V_O with 2 added H near the a-HfO₂/a-In₂O₃ interface, 1.0 Å into the amorphous HfO2 from interface 1 / HSE06 (remark: one site in one model; a lower structure may be missing; the passivant doesn't stay bonded at the defect; not checked against measurements) / passivation reaction energy (negative if exothermic) exchanging atoms with H2 molecules (Fermi level at mid-gap of amorphous In2O3) -3.75 eV